{"compound": "antifluorite lithium selenide", "method": "MACE-MPA-0 (machine-learned potential)", "longitudinal acoustic velocity (polycrystalline average) [km s⁻¹]": 5.083, "transverse elastic wave velocity in the polycrystal [km s⁻¹]": 3.117, "θ_D from elastic constants [K]": 387.6}
{"compound": "Nb6GaPb", "space_group": "Pm-3", "method": "SevenNet-0 (machine-learned potential)", "longitudinal acoustic velocity (polycrystalline average) [km s⁻¹]": 5.005, "transverse elastic wave velocity in the polycrystal [km s⁻¹]": 2.261, "θ_D from elastic constants [K]": 287.2}
{"compound": "gallium antimonide", "space_group": "F-43m", "system": "at the lattice parameters of InSb", "method": "DFT-PBEsol", "longitudinal acoustic velocity (polycrystalline average) [km s⁻¹]": 3.239, "transverse elastic wave velocity in the polycrystal [km s⁻¹]": 2.203, "θ_D from elastic constants [K]": 220.1, "measured": "unstrained GaSb (zincblende, F-43m): Debye temperature 266 K (300 K)"}
{"compound": "nickel ditelluride", "space_group": "Pa-3", "method": "PET-MAD-S 1.6 (machine-learned potential)", "longitudinal acoustic velocity (polycrystalline average) [km s⁻¹]": 3.919, "transverse elastic wave velocity in the polycrystal [km s⁻¹]": 2.067, "θ_D from elastic constants [K]": 245.9}
{"compound": "Pb7SnTe8", "space_group": "Fm-3m", "method": "DFT-PBEsol", "longitudinal acoustic velocity (polycrystalline average) [km s⁻¹]": 3.184, "transverse elastic wave velocity in the polycrystal [km s⁻¹]": 1.850, "θ_D from elastic constants [K]": 190.2}
{"compound": "Sc4P3Bi", "space_group": "Pm-3m", "method": "SOGGA11", "longitudinal acoustic velocity (polycrystalline average) [km s⁻¹]": 5.744, "transverse elastic wave velocity in the polycrystal [km s⁻¹]": 3.327, "θ_D from elastic constants [K]": 395.6}
{"compound": "Hf3Cr2In3", "space_group": "Immm", "method": "DFT-PBEsol", "remark": "not the ground state", "longitudinal acoustic velocity (polycrystalline average) [km s⁻¹]": 4.013, "transverse elastic wave velocity in the polycrystal [km s⁻¹]": 2.102, "θ_D from elastic constants [K]": 263.6}
{"compound": "Y3TiN", "space_group": "Pm-3m", "method": "SevenNet-l3i5 (machine-learned potential)", "longitudinal acoustic velocity (polycrystalline average) [km s⁻¹]": 5.071, "transverse elastic wave velocity in the polycrystal [km s⁻¹]": 2.539, "θ_D from elastic constants [K]": 299.8}
{"compound": "MoFe3", "space_group": "Pm-3m", "method": "MACE-MPA-0 (machine-learned potential)", "longitudinal acoustic velocity (polycrystalline average) [km s⁻¹]": 5.229, "transverse elastic wave velocity in the polycrystal [km s⁻¹]": 2.589, "θ_D from elastic constants [K]": 382.1}
{"compound": "NiSeTe", "space_group": "P2_13", "method": "PET-OMat-S (machine-learned potential)", "longitudinal acoustic velocity (polycrystalline average) [km s⁻¹]": 4.073, "transverse elastic wave velocity in the polycrystal [km s⁻¹]": 2.143, "θ_D from elastic constants [K]": 264.6}
{"compound": "V2Ni3Pd3", "space_group": "Fmmm", "system": "at the lattice parameters of V2Pd3Au3", "method": "DFT-r2SCAN", "remark": "doubtful", "longitudinal acoustic velocity (polycrystalline average) [km s⁻¹]": 3.562, "transverse elastic wave velocity in the polycrystal [km s⁻¹]": 2.247, "θ_D from elastic constants [K]": 292.9}
{"compound": "TiIr4Cu", "space_group": "F-43m", "method": "MACE-MPA-0 (machine-learned potential)", "longitudinal acoustic velocity (polycrystalline average) [km s⁻¹]": 4.417, "transverse elastic wave velocity in the polycrystal [km s⁻¹]": 1.967, "θ_D from elastic constants [K]": 264.1}